When NbAlB4 (P6/mmm) is calculated with DFT-r2SCAN, the calculated band gap is 0.00 eV.
When a layer of silicon 55 nm thick, doped with 3×10²⁰ cm⁻³ arsenic on a substrate with 5×10¹⁸ cm⁻³ boron and held at 1250 °C for 0.005 s with the interstitial concentration scaled by a factor of 5 is calculated with VASP (r²SCAN) with the Fermi model, the junction movement during drive-in is 8.60 nm, the sheet resistivity is 106 Ω/sq, the abruptness at the junction is 1.74 nm/decade and the active dopant concentration at zero depth is 22.2 10¹⁹ cm⁻³.
We ran DFT-r2SCAN on NaVO2(OH)2 (P212121, #19) and found that its formation enthalpy is -1.90 eV/atom.
We ran DFT-r2SCAN on TiNb3Ni12 (Pmm2) and found that its net magnetization is 0.00 Bohr magnetons per atom.
We ran DFT-r2SCAN on KNaO (P4/nmm) and found that its V/N is 16.2 Å3/atom.
We ran DFT-PBE on BaY4Ga5 (Cmcm, #63) and found that its density is 5.24 g/cm3, its E_hull (compound itself excluded from the hull) is 26 meV per atom, its cohesive energy is 3.77 eV/atom and its DOS at EF is 0.92 per eV per atom.
When Au grown on −2%-strained Pd(100) at 305 K and a deposition rate of 0.1 ML/s is calculated with DFT-PBE, the terrace diffusion barrier is 0.553 eV and the step-edge descent barrier is 0.483 eV.
We ran r²SCAN+rVV10 on a (0001)-oriented surface of Na2TeBr6 (R-3, #148) (against: CdTe) and found that its semilocal ionization energy is 7.19 eV and its CBM depth below vacuum (semi-local functional) is 4.48 eV.
When LiPaO3 (Cmcm, #63) is calculated with the learned potential PET-MAD, at its own relaxed structure and not DFT's, the MLIP-relaxed volume is 11.46 Å3/atom, the formation energy ΔEf with structures relaxed and evaluated by a machine-learned interatomic potential is -3.480 eV/atom and the MLIP energy above competing phases (MLIP-relaxed structures) is -50 meV per atom.
When a neutral Ag vacancy in Ag2S (Cmcm) (Ag-rich) is calculated with DFT-r2SCAN, the formation enthalpy is 0.91 eV.
When PbCdCl6 (P312, #149) is calculated with DFT-HSE06, the calculated smallest direct gap is 2.75 eV.
When three-coordinated O vacancy next to Ta and La dopants in HfO2 (Δμ(O) = −3 eV) is calculated with VASP (PBEsol, Makov-Payne) (remark: Fermi level 2 eV below the conduction edge), the E^f is 1.98 eV.